Calculated properties

When the aqueous oxidation of the Ge-Si bond of Ge(OH)3-SiH3 (a cluster model of SiGe) by H2O2 with HCl (3 further explicit waters, etchant at 1 mol/L, its parts already together, multistep oxidation) is calculated with PBE0-D3(BJ)/SMD//B3LYP-D4 (remark: this method missed its lab check; ωB97M-V's barriers for Ge and SiGe are far above those from measured etch rates), the ΔG‡ at 25 °C (maximum rise in G from the reactants or any prior on- or off-path minimum) is 74.5 kJ mol⁻¹ and the log₁₀(k_TST/s⁻¹) per bond (25 °C, [preassociated etchant] = 1 M) is -0.3.
When outward O diffusion at the Si-terminated (112) surface of tetragonal MoSi2 (surface coverage of 9.7 O atoms per nm², 8 per supercell, most weakly adsorbed atom going from its most favorable site no deeper than 2.15 Å to its most favorable surface site, the rest left on the surface) is calculated with r²SCAN+rVV10 + harmonic transition-state theory on rescaled rev-vdW-DF2 geometries and vibrations (remark: not checked against measurements; the layer reconstructs the surface, and other reconstructions may be lower; a whole plane shifted sideways, so it may depend on the slab's size; metastable, as a structure with a displaced host atom lies over 1 eV lower), the log₁₀(k/s⁻¹) at 200 °C is 8.5, the log₁₀(k/s⁻¹) at 300 °C is 9.3 and the log₁₀(k/s⁻¹) at 400 °C is 9.9.